First-principles data

clean ruthenium (0001) surface, reaction [C5HF6O2]* + Ru(tmm)(CO)3 → [C5HF6O2]Ru(tmm)(CO)2* + CO (Ru(tmm)(CO)3 = tricarbonyl(trimethylenemethane)ruthenium) at a full inhibitor layer of hexafluoroacetylacetone (enol) (bound by Hhfac → C5HO2F6* + ½ H2; 2.5 per nm²), supercell area 1.57 nm², p_gas = 10 Pa; transition-state theory on r2SCAN+rVV10 (remark: not checked against measurements; from a constrained structure, not a true saddle; with estimated vibrations); lg(A/s⁻¹) for the forward reaction of the adsorbed reactant, T = 250 °C: 12.5; lg(k/s⁻¹) for the reaction starting from the adsorbed state, 250 °C: -17.7
bare TiN(100) slab, Mo(CO)6 adsorbed on a full inhibitor layer of (dimethylamino)dimethyl(octyl)silane (bound by SiMe2(nOct)(NMe2) → SiC12H28N* + ½ H2; 1.1 per nm²), less one molecule per cell,, supercell area 1.78 nm², p_gas = 10 Pa; transition-state theory on r2SCAN+rVV10 (remark: not checked against measurements; its electronic state is in doubt; with estimated vibrations); log10 θ_mol,eq (fractional, non-reactive) at 250 °C: 0.0
bare Cu(110), MoCl5 adsorbed on a full inhibitor layer of butanethiol (bound by BuSH → C4H9S* + ½ H2; 5.6 per nm²), less one molecule per cell,, 1.08 nm² cell; optB88-vdW//r2SCAN+rVV10 (remark: not checked against measurements; it binds more strongly between the inhibitors; the adsorbed precursor is ionized, so this holds only at about one per cell); E_ads of the molecule (negative = bound): -1.42 eV
a-SiO2 slab with 4.1 surface OH per nm², reaction O-H* + RuCpEt(CO)2 → O-RuEt(CO)2* + CpH (RuCpEt(CO)2 = dicarbonyl(cyclopentadienyl)(ethyl)ruthenium) at a full inhibitor layer of acetic acid (bound by AcOH + OH* → C2H3O2* + H2O; 3.4 per nm²), supercell area 1.45 nm², p_gas = 10 Pa; transition-state theory on optB88-vdW//r2SCAN+rVV10 (remark: not checked against measurements; one patch of a glass that a learned potential made; the slab has a lower form; with estimated vibrations); base-10 logarithm of the per-site net rate in s⁻¹ at 150 °C, assuming no competing reactions: -19.2; base-10 logarithm of the per-site net rate in s⁻¹ at 250 °C, assuming no competing reactions: -15.9; base-10 logarithm of the per-site net rate in s⁻¹ at 350 °C, assuming no competing reactions: -13.7